Computed values

Calculations on ScAs3Se4Te2 (#8) (keeping the ScSb3Se4Te2 lattice) with MACE-MPA-0+D3(BJ) (machine-learned potential) (remark: without LO-TO splitting) yield a maximum zone-center phonon frequency (no LO-TO splitting) of 239 1/cm.
With PET-OMAD-S (machine-learned potential), we obtain for Cs4TlI4Cl (#79) (ε_[100] = +1.6%, uniaxial) (remark: without LO-TO splitting) a maximum zone-center phonon frequency (no LO-TO splitting) of 113 1/cm.
With PET-MAD-S 1.6 (machine-learned potential), we obtain for NiAuPb2 (#164) (-1.2% (10-10) biaxial strain) (remark: without LO-TO splitting) a maximum zone-center phonon frequency (no LO-TO splitting) of 208 1/cm.
With DFT-PBEsol, we obtain for MnNi7 (#225) (-2.25% (001) biaxial strain) (remark: without LO-TO splitting) a maximum zone-center phonon frequency (no LO-TO splitting) of 326 1/cm.
With DFT-PBEsol, we obtain for CaLa3Al8 (#156) (remark: without LO-TO splitting) a maximum zone-center phonon frequency (no LO-TO splitting) of 318 1/cm.
With DFT-PBEsol, we obtain for CSi11 (#25) (remark: without LO-TO splitting) a maximum zone-center phonon frequency (no LO-TO splitting) of 709 1/cm.
With DFT-HSE06, we obtain for MgY3N (Pm-3m) (remark: without LO-TO splitting) a maximum zone-center phonon frequency (no LO-TO splitting) of 315 1/cm.
With DFT-r2SCAN, we obtain for ReMo2Mn (#216) (remark: not the ground state; doubtful; without LO-TO splitting) a maximum zone-center phonon frequency (no LO-TO splitting) of 218 1/cm.
Calculations on Al2Zr2O7 (#227) with MACE-MPA-0 (machine-learned potential) (remark: without LO-TO splitting) yield a maximum zone-center phonon frequency (no LO-TO splitting) of 744 1/cm.
With DFT-r2SCAN, we obtain for BaW2O6 (C2/m) (remark: without LO-TO splitting) a maximum zone-center phonon frequency (no LO-TO splitting) of 769 1/cm.
Calculations on HfZrMo2Si2 (#107) with DFT-PBEsol (remark: without LO-TO splitting) yield a maximum zone-center phonon frequency (no LO-TO splitting) of 361 1/cm.
With DFT-PBEsol, we obtain for ZrNbSb (I4/mmm) (-1% biaxial strain in the (100) plane) (remark: without LO-TO splitting) a maximum zone-center phonon frequency (no LO-TO splitting) of 247 1/cm.